DFT (r2SCAN) predicts that amorphous SiO2/largely crystalline HfO2 with an oxide layer of 75% Lu and 25% Ga (remark: a learned potential made the glass) has a threshold shift of -0.138 V, an added thickness of 2.367 Å and an energy per cation from its crystalline oxide of 0.207 eV.

DFT (r2SCAN) gives amorphous SiO2/largely crystalline HfO2 with an oxide layer whose cations are 75% Ta and 25% Nb (remark: a learned potential made the glass) a threshold shift of -0.196 V, an added thickness of 3.336 Å and an energy per cation from its crystalline oxide of 0.142 eV.